Calculated properties

Sb_S in LiAgAl2S4 (space group I-4) (1 of 16 replaced) was studied in SOGGA (remark: doubtful: it includes the strain energy of another functional's geometry), where its substitution energy E_sub equals 3.26 eV.
Bi_Mg (6-fold site) in Mg2Mo3O8 (space group P6_3mc) (1 of 4 replaced) was studied in optB88-vdW (remark: doubtful: it includes the strain energy of another functional's geometry), where its substitution energy E_sub equals 4.63 eV.
Pd_Ni in Co6PtNi2Al3 (space group P-1) (1 of 4 replaced) was studied in hybrid DFT (HSE06) (remark: doubtful: it includes the strain energy of another functional's geometry), where its substitution energy E_sub equals -0.76 eV.
Within DFT (r2SCAN), Pd_Ge in rutile GeO2 (space group P4_2/mnm) (1 of 16 replaced) is found to have a substitution energy E_sub of 4.26 eV.
Sb_Te (site 2 of 4) in BaCu6SeTe6 (space group P2) (1 of 12 replaced) was studied in optB88-vdW (remark: doubtful: it includes the strain energy of another functional's geometry), where its substitution energy E_sub equals 0.69 eV.
Within MS-B86bl, Cu_Ni in HfPdNiAl (space group P6_3mc) (1 of 8 replaced) (remark: doubtful: it includes the strain energy of another functional's geometry) is found to have a substitution energy E_sub of 0.44 eV.
Within BEEF-vdW, Mo substituting for Ti (5-fold site) in Ti4N3 (space group Cmmm) (1 in 16) (remark: doubtful: it includes the strain energy of another functional's geometry) is found to have a substitution energy E_sub of 2.44 eV.
As_Mg in chalcopyrite MgGeP2 (1 of 8 replaced) was studied in DFT-PBEsol (remark: doubtful), where its substitution energy E_sub equals 2.65 eV.
Within BEEF-vdW, Ru_Ta in LiBa3Ta2O9 (space group P-3m1) (1 of 6 replaced) (remark: doubtful: it includes the strain energy of another functional's geometry) is found to have a substitution energy E_sub of 5.68 eV.
Within r²SCAN+D3(BJ), Cu_Zn in CdSnZnO3 (space group P2_1/m) (1 of 4 replaced) is found to have a substitution energy E_sub of 1.82 eV.
Within MACE-MPA-0 (machine-learned potential), C_N (site 3 of 3) in Nb2Mo3N5 (space group P-6m2) (1 of 20 replaced) is found to have a substitution energy E_sub of 0.65 eV.
F substituting for O (2-fold site) in Ba5V5O14 (space group P-3m1) (1 in 14) was studied in DFT (LDA) (remark: doubtful: it includes the strain energy of another functional's geometry), where its substitution energy E_sub equals 0.44 eV.
Within PBEsol+D3(BJ), Sb_As (site 3 of 4) in InGa5N2As4 (space group Pm) (1 of 8 replaced) (remark: doubtful: it includes the strain energy of another functional's geometry) is found to have a substitution energy E_sub of 0.73 eV.
Pt substituting for Ti in B11 TiAu (space group P4/nmm) (1 in 16) was studied in DFT (LDA) (remark: doubtful: it includes the strain energy of another functional's geometry), where its substitution energy E_sub equals 0.51 eV.
Within r²SCAN+D3(BJ), La_Sr in SrPdSb (space group I4_1md) (1 of 10 replaced) is found to have a substitution energy E_sub of -0.70 eV.
In_Bi in Ba3BiO (space group Pm-3m) (1 of 8 replaced) was studied in DFT (r2SCAN) (remark: doubtful), where its substitution energy E_sub equals 0.74 eV.
Si_Ga (next to 2 As and 2 Sb) in Ga4AsSb3 (space group P-4m2) (1 of 16 replaced) was studied in MACE-MPA-0 (machine-learned potential), where its substitution energy E_sub equals 0.93 eV.
Within hybrid DFT (HSE06), Sn substituting for In in Ca3Pt8In (space group R3m) (1 in 4) (remark: doubtful: it includes the strain energy of another functional's geometry) is found to have a substitution energy E_sub of 0.49 eV.
Within MACE-MPA-0 (machine-learned potential), Pb_Tl in TlBr (space group P6_3/mmc) (1 of 18 replaced) is found to have a substitution energy E_sub of 0.48 eV.
Ge substituting for Ga in MgPd2Ga (space group P63/mmc) (1 in 8) was studied in AM05 (remark: doubtful: it includes the strain energy of another functional's geometry), where its substitution energy E_sub equals 0.21 eV.
Co_Ni in Sc2Ni (space group Fd-3m) (1 of 8 replaced) was studied in r²SCAN+rVV10, where its substitution energy E_sub equals 0.57 eV.
Within DFT (r2SCAN), C substituting for Ga (site 1 of 3) in Ga7Te10 (space group R32) (1 in 14) is found to have a substitution energy E_sub of 4.80 eV.
Within DFT-PBEsol, Sb_Te in RbScTe2 (space group R-3m) (1 of 14 replaced) (remark: doubtful: the k-mesh, or the interpolation on it, may be too coarse) is found to have a substitution energy E_sub of 1.77 eV.
Sn_In (site 2 of 3) in InTe (space group C2/m) (1 of 18 replaced) was studied in HSE06+D3(BJ) (remark: doubtful), where its substitution energy E_sub equals 0.98 eV.